According to DFT (r2SCAN), Ni2Rh13 in P-1, #2 has a density ρ of 11.71 g/cm^3, an energy relative to the most stable decomposition products of 156 meV/atom, an atomisation energy per atom of 5.18 eV per atom and a total DOS at the Fermi energy of 1.52 per eV per atom.
According to DFT (r2SCAN), a neutral platinum vacancy (V_Pt) in Pt8Al in I4/mmm, #139 has a change in total supercell magnetisation on introducing a vacancy of 0.00 Bohr magnetons.
According to r²SCAN+rVV10, ordered MgSn0.5Ge0.5P2 in I-4, #82 has an interband spacing to the next-higher band at the electron band edge of 0.22 eV, a smallest energy separation to the next band among states near the valence band maximum of 0.06 eV, a hole effective mass in the lightest direction of 0.51 mₑ, an effective hole mass mh* along the direction of largest mass of 0.67 mₑ, a depth of the highest opposite-spin valence state below the valence band maximum of 0.00 eV and an energy separation to the next band at the valence band maximum of 0.12 eV.
According to DFT (r2SCAN), SrCdSi2P4 in I-4, #82 has a ΔEf of -0.47 eV per atom.
According to the study of doping limits (r²SCAN, against HSE06's band edges), ordered Cd0.8Zn0.2Se in R3m, #160 has an n-type doping limit below the conduction band minimum of -0.71 eV and a p-type Fermi level limit above Ev of -0.21 eV.
At the DD-r²SCANH with spin-orbit coupling level, Cu2CdGeSeS3 in Cm, #8 shows an Eg^dir − Eg (DD-r2SCANH) of 0.00 eV.
At the DFT (r2SCAN) level, cubic strontium molybdenum trioxide shows a net spin moment of 0.00 μB/atom.
At the DFT (r2SCAN) level, an oxygen interstitial defect (O_i) in C49 hafnium disilicide in Cmcm, #63 shows a binding energy Eb of one inserted O atom of 1.35 eV, a V(host + one O atom) − V(host) of 14.6 Å³ and a ΔM_tot of the cell on adding one O atom of 0.00 Bohr magnetons.